When a single Ru interstitial in borosilicate glass containing four B per 15 Si atoms (+1 charge state, average over supercells) is calculated with DD-PBE0 on r2SCAN geometries (remark: not checked against measurements; the glass is a bond-switching model), the migration energy barrier to a distance of 10 Å, referenced to the lowest site is 0.36 eV.